DFT results

[DFT (PBE)] hexagonal perovskite caesium magnesium chloride, neutral Cs self-interstitial, supercell size: 30 atoms: net spin moment of the cell = 1 μB, largest spin moment on one atom = 0.136 μB
[SCAN] Hg2SSe (space group P-4m2): calculated gap between filled and empty levels = 0.000 eV
[PBEsol+D3(BJ)] Al2In2PAs2Sb (space group Pmm2): energy of formation = -0.2 eV per atom
[PET-OMat-S (machine-learned potential)] HfZr4N5 (space group I4/m): bulk modulus = 240 GPa
[DFT (PBE)] NiCu3 (space group R-3m), (11-20) face, 7.4 Å thick film: work function = 4.2 eV
[DFT (PBE)] TiSn3S7Se, sheet: electron affinity = 5.9 eV
[HSE06@PBE] Cd2HgTe3 (space group I-4m2), (100) face, 4.7 Å thick film: electron affinity = 3.5 eV
[DFT (PBEsol)] CaZn2P2 (space group P-3m1), neutral Zn monovacancy, supercell size: 30 atoms: calculated widest gap near the Fermi level = 0.730 eV, calculated gap between filled and empty levels = 0.000 eV